crystal & case & functional & remark & result \\
\hline
am-InGaZnO$_4$ & O atom (bonded to 2 In and 1 Ga; to 2 In, 1 Ga and 1 Zn without the defect; 2.74 Å from the defect) at an O vacancy holding one H (charge +1; as H on metal; the missing O was bonded to 2 In and 2 Zn; nearest metals Zn at 1.9 Å, In at 2.0 Å, In at 2.4 Å, Zn at 2.5 Å and Zn at 3.8 Å) & r2SCAN & such values missed their lab check; a learned potential made the glass & ¹⁷O quadrupolar coupling constant C_Q 5.02 MHz; quadrupolar asymmetry parameter η$_Q$ 0.19 \\
amorphous In-Ga-Zn-O (In:Ga:Zn = 2:1:1) & O atom (bonded to 3 Ga; 3.32 Å from the defect) at an O vacancy holding one H (charge +1; as H on metal; the missing O was bonded to 2 Ga and 1 Zn; nearest metals Ga at 1.8 Å, Zn at 1.9 Å, Ga at 2.6 Å, Ga at 2.7 Å and Ga at 3.7 Å) & LAK on r2SCAN geometries & such values missed their lab check; a learned potential made the glass & ¹⁷O quadrupolar coupling constant C_Q 5.56 MHz \\
amorphous In-Ga-Zn oxide (In:Ga:Zn = 4:2:3) & O atom (bonded to 2 In and 2 Zn at 1.92 to 2.35 Å), defect-free, quenched sample 4 & LAK on r2SCAN geometries & such values missed their lab check; a learned potential made the glass & ¹⁷O quadrupolar coupling constant C_Q 4.20 MHz \\
amorphous In-Ga-Zn-O (In:Ga:Zn = 5:1:3) & O atom (bonded to 2 In, 1 Ga and 1 Zn at 1.93 to 2.18 Å), defect-free, quenched sample 2 & r2SCAN & such values missed their lab check; a learned potential made the glass & ¹⁷O quadrupolar coupling constant C_Q -2.70 MHz; quadrupolar asymmetry parameter η$_Q$ 0.62 \\
amorphous In-Zn mixed oxide with a molar In-to-Zn ratio of 2:1 & O atom (bonded to 1 In and 2 Zn at 1.88 to 2.10 Å), defect-free, quenched sample 1 & HSE06 on r2SCAN geometries & such values missed their lab check; a learned potential made the glass & ¹⁷O quadrupolar coupling constant C_Q 4.41 MHz \\
amorphous In-Ga mixed oxide with a molar In-to-Ga ratio of 1:1 & O atom (bonded to 2 In and 1 Ga; 3.20 Å from the defect) (the lower in coupling of 2 such) at an O vacancy (charge 0; the missing O was bonded to 2 In and 1 Ga; nearest metals In at 1.6 Å, In at 1.8 Å, Ga at 2.2 Å, Ga at 3.6 Å and Ga at 3.7 Å) & r2SCAN & such values missed their lab check; a learned potential made the glass & ¹⁷O quadrupolar coupling constant C_Q 4.85 MHz; quadrupolar asymmetry parameter η$_Q$ 0.43 \\
amorphous In-Ga mixed oxide with a molar In-to-Ga ratio of 3:1 & O atom (bonded to 4 In; 2.85 Å from the defect) at an O vacancy holding one H (charge -1; as H on metal; the missing O was bonded to 3 In and 1 Ga; nearest metals In at 2.0 Å, Ga at 2.1 Å, In at 2.5 Å, In at 3.3 Å and In at 3.6 Å) & r2SCAN & such values missed their lab check; a learned potential made the glass; it may ionize in a larger cell; metals trap two of the electrons, and in HSE06 such forms are almost never as stable as charge +1; includes a lasting rearrangement of the glass & ¹⁷O quadrupolar coupling constant C_Q -2.09 MHz; quadrupolar asymmetry parameter η$_Q$ 0.34 \\
am-In$_2$O$_3$ & O atom (bonded to 4 In at 2.10 to 2.42 Å), defect-free, quenched sample 4 & r2SCAN & such values missed their lab check; a learned potential made the glass & ¹⁷O quadrupolar coupling constant C_Q 3.89 MHz; quadrupolar asymmetry parameter η$_Q$ 0.19 \\